Computed values

rev-vdW-DF2 predicts that NH2 adsorbed on Ir(111) precovered with 2.5 Me-amd per nm² (1.61 nm² cell, Me-amd: N,N'-dimethylacetamidinate) has a total net Bader charge summed over the adsorbate atoms of -0.27 e, an adsorbate-induced work function change of -0.15 eV and a highest unscaled harmonic adsorbate frequency ω$_{max}$ of 3406 cm^-1.